DFT results

Ru2Ta [I4/mmm], (101) slab
functional: r²SCAN+rVV10
work function: 4.52 eV

NiSm3Si2 [Pnma], (101) slab, spin polarisation off
functional: DFT-PBEsol
work function: 2.73 eV

ScPrSi [I4/mmm], (001) slab
functional: DFT (r2SCAN)
work function: 2.39 eV

SrZn2Ge2 [I4/mmm], (103) surface
functional: DFT (r2SCAN)
work function: 3.85 eV

Pt2SrAs2 [P21/c], (101) slab
functional: r²SCAN+rVV10
work function: 4.10 eV

Sn2Zr5C3 [R-3m], (01-12) slab
functional: DFT (r2SCAN)
work function: 3.68 eV

V5C2 [P-1], (10-1) slab
functional: DFT (r2SCAN)
work function: 3.53 eV

MoAg2Cl6 [R-3], (10-17) slab
functional: r²SCAN+rVV10
work function: 6.42 eV

GaY3N2 [P63/mmc], (10-10) slab
functional: DFT (r2SCAN)
work function: 2.55 eV

TaMo3 [Pm-3n], (210) surface
functional: DFT (r2SCAN)
work function: 4.19 eV

NiMnFeS4 [Imma], (101) surface
functional: DFT (r2SCAN)
work function: 5.97 eV

CaPdIn2 [Cmcm], (010) surface
functional: DFT (r2SCAN)
work function: 3.04 eV

In3Te2 [R-3m], (01-18) surface
functional: DFT (r2SCAN)
work function: 4.35 eV

GaSrGe [P63/mmc], (10-14) slab
functional: r²SCAN+rVV10
work function: 3.52 eV

Al2CuRh3 [P4/mmm], (103) slab
functional: DFT (r2SCAN)
work function: 4.85 eV

BeNb3C [Cmcm], (011) slab
functional: DFT (r2SCAN)
work function: 3.87 eV

α-BiLi, (101) slab
functional: r²SCAN+rVV10
work function: 4.02 eV

Al3Nb12Ta [Pmmm], (102) slab
functional: DFT (r2SCAN)
work function: 3.89 eV

Pr4N3 [R-3m], (01-15) slab
functional: DFT (r2SCAN)
work function: 2.63 eV

Bi4In4K3 [C2/m], (100) slab
functional: r²SCAN+rVV10
work function: 3.33 eV

Tb5AsSe5 [C2/m], (101) slab
functional: r²SCAN+rVV10
work function: 3.19 eV

dhcp Pr [P63/mmc], (10-10) surface
functional: DFT (r2SCAN)
work function: 3.11 eV
experimental value: Pr (P63/mmc): work function = 2.7 eV (value at 0 K)

CoGe2 [Cmce], (210) surface, no spin
functional: DFT (r2SCAN)
work function: 4.75 eV

Fe3Zr [Pm-3m], (210) slab
functional: DFT (r2SCAN)
work function: 3.75 eV